Computed values

CoIr3, (100) surface slab, about 8 Å thick / DFT-HSE06 / calculated E_g: 0.00 eV
Al2NbZr3C2 (space group P3m1) / DFT-HSE06 / calculated E_g: 0.00 eV
Sc4TiIn5 (space group P4/mmm), (110) surface, 8.8 Å film / HISS / calculated E_g: 0.00 eV
LuLaO2Te (space group I4mm) / DFT-r2SCAN / calculated E_g: 1.84 eV